Simulation summary

Q: What does DFT (PBE) give for V3O7 (I-4)?
A: The magnetic moment is 0.00 μB per atom.

Task: estimate the r²SCAN+U result for dinickel orthosilicate (Pnma).
Answer: magnetic moment 0.00 μB per atom

Q: What does DFT (r2SCAN) give for FeZrSiH (P4/mmm)?
A: The magnetic moment is 0.00 μB per atom.

Task: estimate the DFT (r2SCAN) result for MnLi3N2 (Ibam).
Answer: magnetic moment 0.67 μB per atom

Q: What does DFT (r2SCAN) give for PtLa2Ge6 (Cmmm)?
A: The magnetic moment is 0.00 μB per atom.

Task: estimate the r²SCAN+rVV10 result for NaPaF6 (P42/m).
Answer: magnetic moment 0.00 μB per atom

Q: What does r²SCAN+U give for Ni3O4 (C2/m)?
A: The magnetic moment is 0.00 μB per atom.

Q: What does r²SCAN+rVV10 give for Mg5BaSb4 (Pmmn)?
A: The magnetic moment is 0.00 μB per atom.

Q: What does r²SCAN+rVV10 give for CsLiCl2 (P3221)?
A: The magnetic moment is 0.00 μB per atom.

Task: estimate the r²SCAN+rVV10 result for PdK2C2 (P-3m1).
Answer: magnetic moment 0.00 μB per atom

Task: estimate the DFT (r2SCAN) result for NaRh2O3(OH) (P21/m).
Answer: magnetic moment 0.00 μB per atom

Q: What does DFT (r2SCAN) give for Sr2Cu2O5 (Cmcm)?
A: The magnetic moment is 0.00 μB per atom.